1. C [Fd-3m], Al on C's site next to As on C's site, charge +2, atom: Al with 9 C at 1.79 to 2.18 Å and 1 As at 2.23 Å, part of the defect: r2SCAN ΔSCF (remark: such values missed their lab check, which had only other elements; one k-point can split like atoms by about 0.3 eV) initial-state contribution to the Al 2p core-level shift relative to substitutional Al on the C site in charge state -1 6.26 eV